Computed values

Formula & Case & Method & Remark & E(adsorbed products) − E(separated reactants) [eV] \\
\hline
hydroxylated m-HfO$_{2}$($\bar{1}$11) (2.3 terminal OH/nm², 2.3 bridging OH/nm²) & reaction MoF6 → MoF5* + F*, 1.31 nm² supercell & rev-vdW-DF2//r2SCAN+rVV10 & not checked against measurements; other bonds change too & -1.84 \\